Au4In7Bi [P-43m], Zn(In) center (site 1 of 3), substituted fraction x = 1/14 by r2SCAN → substitution energy 0.36 eV
CaSnO3 [R-3], Lu substituting for Ca, 1 in 8 by WC (remark: doubtful: it includes the strain energy of another functional's geometry) → substitution energy -0.18 eV
TaCoGe [F-43m], Ru substituting for Co, 1 in 8 by BEEF-vdW → substitution energy 1.27 eV
Mn2CoAl [F-43m], Rh(Co) center, substituted fraction x = 1/8 by r2SCAN → substitution energy -1.12 eV
fergusonite yttrium niobate [C2/c], Mn(Nb) center, substituted fraction x = 1/4 by r2SCAN → substitution energy 5.31 eV
CdI2-type zirconium ditelluride, Lu(Zr) center, substituted fraction x = 1/9 by r2SCAN+D3(BJ) → substitution energy -0.49 eV
TiAl3-type Pd3In, Pt(In) center, substituted fraction x = 1/8 by PBEsol → substitution energy 1.83 eV
Nb3Cr3C [Fd-3m], Mo substituting for Nb, 1 in 12 by PBEsol → substitution energy 0.45 eV